Crystal & System & Method & Remark & Result \\
\hline
Ru at the Σ5 (001) twist grain boundary in bcc Mo & 0.99 nm² per solute atom & RPBE & only its sign in r2SCAN was checked against measurements & Δ(2γ_int) per solute atom in the Rice-Wang model, solute at its most stable site on either fracture surface (negative = embrittling) 0.01 eV \\
sulfur at the Σ13 (320)[001] symmetric tilt boundary of face-centered cubic Cu & 0.69 nm² per solute atom & RPBE & only its sign in r2SCAN was checked against measurements & Δ(2γ_int) per solute atom in the Rice-Wang model, solute at its most stable site on either fracture surface (negative = embrittling) -1.57 eV \\
Ti at the Σ13 symmetric tilt grain boundary of hcp Ru with boundary plane (31$\bar{4}$0) and tilt axis [0001] & 0.83 nm² per solute atom & r²SCAN & only its sign was checked against measurements; the host has moments that may be an artifact & Δ(2γ_int) per solute atom in the Rice-Wang model, solute at its most stable site on either fracture surface (negative = embrittling) 0.00 eV; ΔW$_{sep}$ (solute at its lowest-energy fracture-surface site) 0.00 J/m² \\